Crystal & Space group & Case & Functional & Density-of-states mass of the electrons by G0W0 [mₑ] \\
\hline
Zn₅TeSe₄ & P3m1, No. 156 & start: r²SCAN, carriers: electrons & G0W0@r2SCAN, with spin-orbit coupling where it matters, at 300 K & 0.14 \\
ottemannite Sn₂S₃ & - & - & G0W0@r2SCAN, with spin-orbit coupling where it matters, at 300 K & 1.84 \\